Within HSE06, Si dangling bond with two Si and one O back bonds near the Si(001)/Al2O3 interface (0.6 Å into the Si from interface 1, the upper (001) face of Si against Al2O3, total charge -1, reaction: Si-H → H in one of that atom's back bonds) (remark: one path at one site in one model; a carrier stays in the bands, so the reacting atoms have another charge; this method missed its lab check) is found to have an activation barrier in the forward direction of 2.06 eV, a back-reaction barrier, Eb,rev of 0.10 eV and a reaction energy (negative = exothermic) of 1.96 eV.

the third transition state for Si–N bond cleavage by aqueous H2F3⁻ in the silicon nitride cluster model Si(NH2)F2-NHSiH3 (3 further explicit waters, etchant at 1 mol/L, associative path; at this point: Si-O forms) was studied in ωB97M-V/SMD//B3LYP-D4, where its Si(central)–N(leaving) Wiberg index equals 0.78, its IAO charge on the central Si atom equals 1.93 e, its leaving N atom charge (IAO) equals -1.18 e and its WBI of the forming Si–O bond equals 0.09.

Within rev-vdW-DF2, the band of the C-H stretch of CH bonded to two C and two Mo (4 modes per cell) at the reacting site after the step RuCp2 → Ru(C5H5)* + C5H5* on clean Mo(110) surface (1.1 nm² supercell) (remark: not checked against measurements; the product may have lower forms) is found to have an IR intensity per cell with the field normal to the surface of 0.6 km/mol.

Within PBEsol ΔSCF on r2SCAN+rVV10 geometries, an N atom (in C4H10N; bonded to 2 C, and to Zr of the surface) of reacted Ta(NtBu)(NEt2)3 (split into C12H29N3Ta (on O and Zr) and C4H10N (on Zr)) on clean (-111)-oriented monoclinic ZrO2 surface (0.56 nm⁻² coverage) (remark: its lab check passed, but had no case like this; other products may be lower) is found to have a N 1s core-level binding energy (CLBE, from the surface's pre-adsorption vacuum level, aligned to one measured peak) of 402.31 eV.

The (Hf(Al) + Ti(Al)) complex in w-AlN (charge 0, spin 1, about C1 symmetry, nucleus: Al with 4 N at 1.85 to 1.90 Å, 3.15 Å from the atom with the most spin) was studied in r2SCAN on HSE06 geometries, where its quadrupole coupling constant CQ(²⁷Al) equals 2.61 MHz and its ∫(ρ↑ − ρ↓) dV over the atom's Voronoi cell equals 0.011 electrons.

H3PO4-mediated Al–O bond scission in the Al2O3 model cluster Al(OH)F(H2O)-OAl(OH)2(H2O) in water (pathway with the entering group first bound to the metal, at 1 M etchant with 3 more explicit waters) was studied in r2SCAN-D4/SMD//B3LYP-D4 (remark: this method missed its lab check; includes the metal's uptake of water; the metal may hold too few waters; forms with a further bridge, which can be much lower, were left out), where its Gibbs energy change ΔG for forming the prereaction complex from the separated reactants at 25 °C equals -68.5 kJ/mol, its activation free energy from the separated reactants to the first transition state (Al–O bond formation) at 25 °C equals -28.9 kJ/mol, its free energy at 25 °C of the intermediate with the bond unbroken and a new non-aqua ligand on the metal centre, relative to the isolated reactants equals -91.3 kJ/mol, its Gibbs free energy of TS2 (Al–O bond cleavage) relative to the separated reactants at 25 °C equals -34.6 kJ/mol and its relative free energy of the product complex (PC) at 25 °C, with the sum of the isolated reactants set to zero equals -81.9 kJ/mol.

SiH3N(CH3)2* → SiH2N(CH3)2* + H* on Si-terminated C54-TiSi2(111) with preadsorbed N(CH3)2 at 3.7 nm⁻² (1.36 nm² surface supercell) was studied in harmonic transition-state theory on RPBE//rev-vdW-DF2 (remark: an adsorbed state may be short-lived; it may split as it lands; the layer rearranges into a higher form than its reference, and a lower one may exist; may be too fast, as any rise to the separated fragments isn't counted; the reactant is unbound in this method, so this means little), where its log10 of the rate constant of the forward reaction in s⁻¹ at 200 °C equals -3.2, its log10 of the rate constant of the forward reaction in s⁻¹ at 300 °C equals -0.9 and its log10 of the rate constant of the forward reaction in s⁻¹ at 400 °C equals 0.7.

the reaction Ru(acac)2(CO)2* → Ru(acac)(CO)2* + acac* on Ru(0001) precovered with 3.8 NH per nm² (1.59 nm² cell, acac: acetylacetonate) was studied in r2SCAN+rVV10//rev-vdW-DF2 (remark: the same calculation in rev-vdW-DF2 missed its lab check on clean surfaces' barriers; DFT didn't follow the whole path; the clean surface's value is doubtful), where its TS energy shift, covered minus clean surface, gas-referenced equals 0.82 eV.

The (Al(Ti) + Mg(Ti)) complex in rutile (TiO2) (charge 0, spin 1/2, about C1 symmetry, nucleus: O with 1 O at 1.33 Å, 1 Al at 1.94 Å, 1 Mg at 2.29 Å and 1 Ti at 2.63 Å, 1.33 Å from the atom with the most spin) was studied in PBEsol on HSE06 geometries (remark: a lower, rearranged state exists; the sign means little, as η is near 1), where its electric quadrupole interaction constant eQV_zz/h of O-17 equals -14.6 MHz.

The (Si(N) + Ti(Si)) complex in beta-Si3N4 (P63/m, #176) (charge +3, spin 1, on the N site with 3 Si at a mean 1.74 Å, about Cs symmetry, nucleus: Ti with 6 N at 2.47 to 2.61 Å and 3 Si at 2.71 to 2.80 Å, part of the defect and with the most spin) was studied in DD-PBE0 on HSE06 geometries (remark: transition-metal guests' couplings missed their lab check; the orbital term is left out, and may be large), where its A_dip(⁴⁷Ti) (A∥ = A_iso + 2A_dip) equals -4.29 MHz.

a perovskite SrTiO3/BaZrO3 (111) superlattice (period of 1 + 1 cation planes, relaxed to zero stress, space group P1, axes apc ≤ bpc ≤ cpc) was studied in LDA (remark: not checked against measurements; its symmetry isn't settled), where its lattice parameter along the a axis equals 3.990 Å, its b equals 3.990 Å, its c-axis lattice constant equals 4.028 Å, its volume per f.u. equals 64.11 Å³ and its avg. ∠M–X–M (X = anion linking MX₆ octahedra) equals 170.3 deg.

a shorted capacitor of polar (Pca21) Hf0.5Zr0.5O2 (111) between Ru(0001) electrodes (6 cation planes thick, ordered alloy, hcp Ru strained to fit the film, abrupt single-domain model, polarization counted from cubic fluorite, with Pt in place of the metal of the electrode's first plane at its top interface, polarized away from the top interface, at the interface that the polarization points toward) was studied in r2SCAN+rVV10 (remark: not checked against measurements), where its d_int (last cation plane of the film to first plane of the electrode) equals 2.83 Å, its Δz_buckling (first electrode layer) equals 0.17 Å, its total Bader charge in the interface-side half of the electrode slab equals -0.76 e/nm², its avg. Bader charge, outermost film O equals -1.27 e and its height of the film's outermost O atom relative to its last cation plane equals 0.81 Å.

The recoil ejection of H from the surface of Si(100)-(2×1), with one H on each dimer atom, then modified (added HF: 2.5 per nm²) (kick along the outward normal to the H atom, which has 1 H-Si bond to the surface and lies 0.31 Å below the highest atom, 1.18 nm² cell at 0 K) was studied in r2SCAN molecular dynamics (remark: this method missed its lab check on differences between elements' cohesive energies; from the kinematics of one elastic head-on hit from behind, so not a sputtering threshold), where its minimum He projectile energy E_min for the threshold recoil equals 5.62 eV, its minimum Ne projectile energy E_min for the threshold recoil equals 19.9 eV, its minimum Ar projectile energy E_min for the threshold recoil equals 37.6 eV, its minimum Kr projectile energy E_min for the threshold recoil equals 76.9 eV, its minimum Xe projectile energy E_min for the threshold recoil equals 119 eV and its critical electron-beam energy for recoil ejection equals 1.66 keV.

Within r2SCAN, the (010) surface of Cu3Sn (Pmmn) (D0a structure, axes b < c < a, 17.1 Å slab, relaxed in the 1×1 cell, cut between atomic planes 2.14 Å apart, with Cu and Sn outermost on both sides, for the Cu atom 0.33 Å below the outermost atom) is found to have an outward displacement from the ideal bulk position of -0.06 Å, a displacement parallel to the surface from the ideal bulk site of 0.03 Å, a net Bader charge of -0.06 e and a d_min(Cu-Cu) of 2.559 Å.

The (N(O) + N(O)) complex in hexagonal La2O3 (charge +1, spin 1/2, on the O site with 6 La at a mean 2.73 Å and the O site with 4 La at a mean 2.39 Å, about Cs symmetry, nucleus: La with 6 O at 2.35 to 2.78 Å and 1 N at 2.65 Å, 2.65 Å from the atom with the most spin) was studied in HSE06 (remark: this charge is never the stable one; the isotropic part lacks core polarization), where its isotropic part of the ¹³⁹La hyperfine tensor equals 59.9 MHz and its axial component T of the ¹³⁹La A-tensor (A∥ = a_iso + 2T) equals 13.5 MHz.

the gas-phase protolysis Ta(NH2)3I2 + NH3 → Ta(NH2)4I + HI was studied in ωB97X-D3(BJ), where its length of the first reactant's tantalum–iodine bond undergoing reaction equals 2.71 Å, its MBO(Ta–I) for the reacting bond in the first reactant equals 0.94, its Hirshfeld charge of Ta in the first reactant equals 0.64 e, its separation between the H and N atoms of the second reactant's reacting bond equals 1.01 Å and its Mayer bond order (MBO) of the reactive H–N bond in the second reactant equals 1.00.

Within HSE06 on r2SCAN geometries, an In atom (bonded to 5 O; to 6 O without the defect; 2.04 Å from the defect) at an O vacancy (charge 0; the missing O was bonded to 1 In, 1 Ga and 2 Zn; nearest metals Zn at 1.6 Å, Zn at 1.6 Å, In at 2.0 Å, Ga at 2.3 Å and Zn at 3.3 Å) in amorphous In-Ga-Zn oxide (In:Ga:Zn = 2:1:3) (remark: such values missed their lab check, which had only other elements; a learned potential made the glass) is found to have a ¹¹⁵In NMR quadrupolar coupling parameter C_Q of 276 MHz.

The reaction Zr-O + NH3 → Zr-NH2 + H-O of one molecule with one Zr-O bond in amorphous-phase Zr2Al2O7 (one 2.17 Å bond, chosen for its low-lying saddle point, between the attacked Zr (bonded to 7 O) and the leaving O (bonded to 1 Al and 2 Zr, at 99° and 138° to the bond)) was studied in PBE0-D3(BJ) on r2SCAN+rVV10 geometries (remark: a learned potential made the glass; the attacked bond doesn't fully break), where its theoretical HOMO–LUMO gap of the transition-state cell at Γ equals 5.40 eV and its theoretical Eg(Γ) of the product cell equals 5.52 eV.

La,W-codoped polar orthorhombic Hf0.5Zr0.5O2 (Pca2₁) with 6.25% La and 3.12% W on the cation sites (zero stress, single Zr15Hf14La2WO64 SQS, single domain, axis 1 ∥ long axis, axis 3 ∥ P (fluorite reference)) was studied in PBEsol (remark: not checked against measurements), where its d33 equals -2.7 pm/V, its d31 equals -4.3 pm/V, its d32 equals -2.0 pm/V, its d15 equals -3.5 pm/V, its d24 equals 8.7 pm/V and its d33,f piezo coefficient of a clamped thin film (c-axis direction) equals -4.66 pm/V.

the oxidative addition reaction Rh(Me-amd)(CO)2(g) + CH4(g) → RhH(Me-amd)(CH3)(CO)2(g) (Me-amd: N,N'-dimethylacetamidinate) was studied in ωB97X-D3(BJ), where its Hirshfeld charge on Rh in the product equals 0.36 e.

The (W(In) + V(Ga)) complex in monoclinic indium gallium zinc oxide (InGaZnO4) (P2/m, #10) (ordered cation arrangement, at the In site with 6 O nearest neighbours, mean distance 2.19 Å, net magnetization 1 μB in charge state +1 and 0 μB in charge state 0, metastable structure in charge state +1) was studied in DD-r2SCAN (remark: the same atoms are lower as another defect), where its generalised configuration coordinate offset ΔQ between the +1 and 0 charge states equals 4.34 amu^½ Å and its maximum atomic displacement between charge states +1 and 0 equals 0.22 Å.

the gas-phase ligand exchange Ir(cod)Cp + AlCl3 → Ir(cod)Cl + AlCpCl2 (cod: 1,5-cyclooctadiene) was studied in r2SCAN-D4//ωB97X-D3(BJ) (remark: not checked against measurements), where its enthalpy of reaction at 298 K equals 139.6 kJ/mol.

An O atom (bonded to 3 Ga; 3.05 Å from the defect) at an O vacancy with one H 2.2 Å away (charge -1; as H on metal; the missing O was bonded to 3 Ga; the metals nearest to the vacant site are Ga at 1.6 Å, Ga at 1.6 Å, Ga at 2.5 Å, Ga at 3.2 Å and Ga at 3.3 Å) in a-InGaZnO (In:Ga:Zn = 1:3:2) was studied in HSE06 on r2SCAN geometries (remark: such values missed their lab check; a learned potential made the glass; metals trap two of the electrons, and in HSE06 such forms are almost never as stable as charge +1), where its ¹⁷O quadrupolar coupling constant C_Q equals 5.71 MHz.

The Si PKA in Si2N2O (sinoite structure, axes c < b < a, bonded to 3 N and 1 O, 200-atom cell at 0 K, recoil about 3° off [010] and 31° from pointing at a bonded neighbour, passing 0.9 Å from the N atom 1.5 Å ahead, single trajectory at 51.4 eV) was studied in r2SCAN molecular dynamics, where its primary knock-on atom (PKA) kinetic energy Ek at a simulation time of 36.39 fs equals 11.20 eV, its primary knock-on atom (PKA) kinetic energy Ek at a simulation time of 55.87 fs equals 5.52 eV, its primary knock-on atom (PKA) kinetic energy Ek at a simulation time of 83.44 fs equals 1.02 eV, its primary knock-on atom (PKA) kinetic energy Ek at a simulation time of 124.99 fs equals 1.14 eV, its primary knock-on atom (PKA) kinetic energy Ek at a simulation time of 186.59 fs equals 0.31 eV and its primary knock-on atom (PKA) kinetic energy Ek at a simulation time of 275.96 fs equals 0.14 eV.